| Crystal | Case | Method | Remark | (+1/0) donor level below the conduction band [eV] | (0/-1) acceptor level below the conduction band [eV] | (+1/0) donor level above the valence band [eV] | (0/-1) acceptor level above the valence band [eV] |
|---|---|---|---|---|---|---|---|
| amorphous InGaZnO₄ with one O atom replaced by N | 3-fold O site, pre-defect distances 1.84/1.88 Å to Ga and 2.03 Å to Zn | HSE06 | a learned potential made the glass; not checked against measurements, and a related check on crystals missed; a single hole may be bound too weakly; one site in one model | 0.86 | 0.93 | 1.71 | 1.63 |